DFT results

Formula & Symmetry & Functional & Formation enthalpy [eV atom⁻¹] \\
\hline
aluminum tungsten nitride (AlWN$_{2}$) & Imm2, no. 44 & PBE & -0.32 \\